DFT results

When intermetallic BaIrRh2In4 (R-3m) is calculated with DFT-PBEsol, the computed band-gap energy is 0.00 eV. We ran DFT-r2SCAN on FePt6Cu (P4/mmm) and found that its computed band-gap energy is 0.00 eV. When intermetallic AgCd (Pm-3m) (+2.25% biaxial strain in the (001) plane) is calculated with DFT-PBEsol, the computed band-gap energy is 0.00 eV. As measured, unstrained AgCd (Pm-3m) has a band gap of 0 eV (metallic, no gap). When the silver tin arsenide AgSnAs (R-3m) is calculated with DFT-HSE06, the computed band-gap energy is 0.00 eV. When the scandium silver chromium oxide ScAgCr2O8 (I-4m2) (at 4 GPa) is calculated with DFT-r2SCAN, the computed band-gap energy is 0.53 eV. We ran DD-r2SCANH on the rubidium copper zinc sulfide RbCuZnS2 (Cmme) and found that its computed band-gap energy is 3.80 eV. We ran DFT-PBEsol on PtZr3S6Se2 (R-3m) (+1.6% uniaxial strain along [0001]) (remark: doubtful: the gap is so narrow that the bands may be crossed or inverted) and found that its computed band-gap energy is 0.14 eV. We ran DFT-PBEsol on Ta2W3C2N3 (Amm2) (-4.5% biaxial strain in the (010) plane) and found that its computed band-gap energy is 0.00 eV. We ran BLYP on Ti6O (P-31c) (+2% biaxial strain in the (0001) plane) and found that its computed band-gap energy is 0.00 eV. We ran MS1 on the rubidium tantalum telluride Rb3TaTe4 (I-43m) (+2.4% biaxial strain in the (001) plane) and found that its computed band-gap energy is 1.63 eV. When Ta3Ti3Ir2 (R32) is calculated with DFT-HSE06, the computed band-gap energy is 0.00 eV. We ran DFT-PBEsol on Hg2TeS (P4/mmm) and found that its computed band-gap energy is 0.00 eV. We ran DFT-HSE06 on intermetallic Ti5Sn (Cmmm) and found that its computed band-gap energy is 0.00 eV. When AuAlSnSe4 (I-4) is calculated with HISS, the computed band-gap energy is 1.96 eV. When Ga2Al2NSb3 (P3m1) is calculated with DFT-HSE06, the computed band-gap energy is 0.00 eV. When RbAg3F6 (Cmmm) is calculated with DFT (LDA), the computed band-gap energy is 0.00 eV. We ran B3LYP on the strontium sulfide SrS3 (Aea2) (-1.2% biaxial strain in the (001) plane) and found that its computed band-gap energy is 2.63 eV. When RhCu (Pm-3m) is calculated with HSEsol, the computed band-gap energy is 0.00 eV. We ran DFT-HSE06 on the yttrium scandium indium nitride Y2ScInN4 (Pmm2) and found that its computed band-gap energy is 1.84 eV. When Sr2NCl (R-3m) (on the lattice of Ca2NCl) is calculated with DFT-PBEsol, the computed band-gap energy is 1.21 eV. We ran HSE12s on intermetallic Co3Ag4Cu5 (P3m1) and found that its computed band-gap energy is 0.00 eV. We ran DFT-r2SCAN on Sc4GeSe3 (P2/c) (-1% biaxial strain in the (001) plane) and found that its computed band-gap energy is 0.00 eV. When Rb2ScSbS4 (P2/m) is calculated with DFT-HSE06, the computed band-gap energy is 2.10 eV. When face-centered cubic Ru is calculated with HSE12s, the computed band-gap energy is 0.00 eV. In experiments on Ru (phase not stated), the band gap is 0 eV (a metal, no gap).